Within transition-state theory on rev-vdW-DF2//r²SCAN+rVV10, the etch step (*Ge)GeCl3 + HCl(g) → *GeH + GeCl4(g) (HCl breaking the last Ge-Ge back bond) on Ge(111) surface with each topmost Ge atom bonded to one H atom (lateral cell size: 1.25 nm²) (remark: r2SCAN+rVV10 missed its lab check on barriers) is found to have a log base 10 of the number of barrier crossings per second per open site from the gas at 25 °C and 1 Torr of -28.1, a log base 10 of the number of barrier crossings per second per open site from the gas at 250 °C and 1 Torr of -14.9, a log base 10 of the number of barrier crossings per second per open site from the gas at 600 °C and 1 Torr of -7.7, a common logarithm of the rate coefficient in s⁻¹ for crossing the barrier from the adsorbed state at 25 °C of -22.6 and a common logarithm of the rate coefficient in s⁻¹ for crossing the barrier from the adsorbed state at 250 °C of -8.0.

The reaction SiCl4(g) → SiCl3* + Cl* (dissociative adsorption) at two top atoms that face each other across a trough (bare Si and bare Si) on otherwise H-covered Si(110) (1.25 nm² cell) was studied in transition-state theory on r²SCAN+rVV10 (remark: this method missed its lab check on barriers), where its decadic logarithm of the rate per available site in 1/s, from the gas phase over the barrier, at 1 Torr and 400 °C equals -1.3, its decadic logarithm of the rate per available site in 1/s, from the gas phase over the barrier, at 1 Torr and 600 °C equals -0.4, its decadic logarithm of the rate per available site in 1/s, from the gas phase over the barrier, at 1 Torr and 800 °C equals 0.1, its decadic logarithm of the rate per available site in 1/s, from the gas phase over the barrier, at 1 Torr and 1000 °C equals 0.5, its log10 of the rate coefficient in s⁻¹ for crossing the barrier out of the adsorbed state at 400 °C equals 7.4 and its log10 of the rate coefficient in s⁻¹ for crossing the barrier out of the adsorbed state at 600 °C equals 8.6.